First-principles data

a Ga dangling bond (backed by three N) with added F near the interface of Si3N4 on the polar faces of Al0.25Ga0.75N, 0.6 Å into the Al0.25Ga0.75N from interface 1, the metal face, (0001), of Al0.25Ga0.75N against Si3N4 by DFT-r2SCAN (remark: one site in one model; the defect moves or rebonds away from this site; the site was built around H, so may be tight; a lower structure may be missing; the passivant also bonds to other atoms; not checked against measurements) -> F trapping energy relative to the F interstitial 6.0 Å into Al0.25Ga0.75N (positive = bound), EF = EC of Al0.25Ga0.75N 2.25 eV